Calculated properties

Calculations on Co7Ge3 [C2/m] with r2SCAN yield a B0 of 191 GPa.

Calculations on PaHSeBr [R3m] with r²SCAN+rVV10 yield a B0 of 36 GPa.

Calculations on Ba5Bi3O [I4/mcm] with r²SCAN+rVV10 yield a B0 of 29 GPa.

With r2SCAN, we obtain for Y2Ag2In [P4/mbm] a B0 of 73 GPa.

With r2SCAN, we obtain for Fe3GaSi2 [P6/mmm] a B0 of 150 GPa.

Calculations on Y2CuSe [Cmcm] with r2SCAN yield a B0 of 77 GPa.

Calculations on Ti5Al2Sn [I4/mmm] with r2SCAN yield a B0 of 116 GPa.

With r2SCAN, we obtain for ThCr2Si2-type SmCo2Si2 a B0 of 150 GPa.

With r2SCAN, we obtain for Y6Mg23Ga [Fm-3m] a B0 of 44 GPa.

Calculations on Sc6FeZn5 [Immm] with r2SCAN yield a B0 of 80 GPa.

With r2SCAN, we obtain for BaIr2 [P6/mmm] a B0 of 101 GPa.

With r2SCAN, we obtain for Hf5Ru3 [P4/mmm] a B0 of 171 GPa.